DFT results

With r²SCAN, we obtain for orthorhombic ordered NiSb0.5As0.5 (Pbcm) a Fermi-level DOS including spin-orbit effects of 0.47 per eV per atom.
With r²SCAN, we obtain for orthorhombic Sr2IrPtGa4 (Amm2) a second-order elastic constant C44 of 20.1 GPa, a second-order elastic constant C55 of 28.4 GPa and a second-order elastic constant C66 of 56.7 GPa.
Calculations on tetragonal LiCr2PaO8 (I-4m2) with r²SCAN yield a hole effective mass in the ab plane of 7.3 mₑ and a c-axis hole effective mass of 16 mₑ.
With r²SCAN+rVV10, we obtain for tetragonal Ag15Nb2V3S20 (P-42m) an electron effective mass m* of 6.60 mₑ.
With r²SCAN, we obtain for tetragonal Y5RhSe4 (I4/mmm) a resistivity × MFP, worst axis of 75.2 ×10⁻¹⁶ Ω m².
With r²SCAN+U, we obtain for rhombohedral Sc2AlMoO6 (R3) a K/G of 2.27, a longitudinal wave velocity of 8.31 km s⁻¹, a S-wave velocity VS of 4.38 km s⁻¹, an average speed of sound of 4.89 km s⁻¹, a Debye characteristic temperature of 658 K and a minimum lattice contribution to the thermal conductivity of 1.9 W/mK.
With r²SCAN, we obtain for tetragonal Ba2CaPd4In3 (P-4m2) a Ba 5p electron count per atom (filled states) of 6.0, a centre of gravity of the occupied Ba 5p states with respect to the Fermi energy of -13.88 eV, a Pd 4d electron count per atom (filled states) of 9.5, a centre of gravity of the occupied Pd 4d states with respect to the Fermi energy of -2.91 eV, an In 5s electron count per atom (filled states) of 1.4 and a centre of gravity of the occupied In 5s states with respect to the Fermi energy of -5.54 eV.
With r²SCAN+rVV10, we obtain for Tl3Sr2USe6 (C2/m) a shear modulus G of 19.6 GPa, a modulus of elasticity of 49.8 GPa, a Poisson's coefficient ν of 0.27, a ρ of 6.76 g/cm³, a hydrostatic bulk modulus of 36.3 GPa and a universal elastic anisotropy index of 0.93.